Computed values

When atomic O adsorbed on Rh(111) precovered with 5.1 O per nm² (1.57 nm² cell) is calculated with r2SCAN+rVV10//rev-vdW-DF2 (remark: the same calculation in rev-vdW-DF2 missed its lab check on clean surfaces; the slab's lower magnetic state isn't used; the clean surface's cell may differ in width), the adsorption energy relative to that on the clean surface (positive = destabilized) is 0.54 eV.
When H2(ads) on Ir(111) with an initial acetylacetonate coverage of 1.9 per nm² (1.61 nm² cell, acac: acetylacetonate) is calculated with RPBE//rev-vdW-DF2 (remark: the same calculation in rev-vdW-DF2 missed its lab check on clean surfaces; an adsorbed state may be short-lived; the clean surface's cell may differ in width), the adsorption energy relative to that on the clean surface (positive = destabilized) is 0.00 eV.
We ran rev-vdW-DF2 on NH2 adsorbed on Ru(0001) precovered with 2.5 acac per nm² (1.59 nm² cell, acac: acetylacetonate) (remark: this method missed its lab check on clean surfaces; the clean surface's cell may differ in width) and found that its adsorption energy relative to that on the clean surface (positive = destabilized) is 0.04 eV.
We ran RPBE//rev-vdW-DF2 on SiH3SiHSiH3 adsorbed on the Si-terminated (111) face of CoSi2 after preadsorption of 6.3 CH2CHCH2 species per nm² (supercell area of 1.12 nm²) (remark: the same calculation in rev-vdW-DF2 missed its lab check on clean surfaces; the surface itself rearranges; an adsorbed state may be short-lived; a bond is so stretched that an adsorbate may be little more than its pieces; the search may have missed a lower arrangement of the layer; it binds differently on the clean surface) and found that its adsorption energy relative to that on the clean surface (positive = destabilized) is 2.35 eV.
We ran rev-vdW-DF2 on SiH4 adsorbed on Ni/Si-terminated NiSi(111) precovered with 0.6 iPr-dad per nm² (1.54 nm² cell, iPr-dad: 1,4-diisopropyl-1,4-diazabutadiene) (remark: this method missed its lab check on clean surfaces; the clean surface's cell may differ in width) and found that its adsorption energy relative to that on the clean surface (positive = destabilized) is -0.01 eV.
We ran r2SCAN+rVV10//rev-vdW-DF2 on MoOCl4 on Cl-precovered Mo(110) (5.3 Cl/nm²) (supercell area of 1.12 nm²) (remark: the same calculation in rev-vdW-DF2 missed its lab check on clean surfaces; the layer rearranges into a higher form than its reference, and a lower one may exist; it may split as it lands; an adsorbed state may be short-lived) and found that its adsorption energy relative to that on the clean surface (positive = destabilized) is 1.69 eV.
When PF3 adsorbed on (100)-oriented CoSi with Co/Si termination after predeposition of 15.4 Si atoms/nm² (supercell area of 1.56 nm²) is calculated with optB88-vdW//rev-vdW-DF2 (remark: the same calculation in rev-vdW-DF2 missed its lab check on clean surfaces; the layer is metastable; the clean surface's cell may differ in width; it binds differently on the clean surface), the adsorption energy relative to that on the clean surface (positive = destabilized) is 1.49 eV.
We ran rev-vdW-DF2 on Ni(iPr-amd)2 adsorbed on Al/Ni-terminated NiAl(110) precovered with 12.2 Al per nm² (1.64 nm² cell, iPr-amd: N,N'-diisopropylacetamidinate) (remark: this method missed its lab check on clean surfaces; it binds differently on the clean surface) and found that its adsorption energy relative to that on the clean surface (positive = destabilized) is 0.21 eV.
We ran RPBE//rev-vdW-DF2 on SiH3 adsorbed on Ni-terminated δ-Ni2Si(100) (axes b < a < c) precovered with 1.9 (EtCp) per nm² (supercell area of 1.57 nm²) (remark: the same calculation in rev-vdW-DF2 missed its lab check on clean surfaces; the clean surface's cell may differ in width) and found that its adsorption energy relative to that on the clean surface (positive = destabilized) is 1.11 eV.
We ran rev-vdW-DF2 on Al(CH3CH(CH2)CH3)3 adsorbed on Al-terminated θ-CuAl2(001) precovered with 2.7 CH3CH(CH2)CH3 per nm² (1.83 nm² cell) (remark: this method missed its lab check on clean surfaces; the layer rearranges into a higher form than its reference, and a lower one may exist; it may split as it lands; an adsorbed state may be short-lived; the search may have missed a lower arrangement of the layer) and found that its adsorption energy relative to that on the clean surface (positive = destabilized) is 0.11 eV.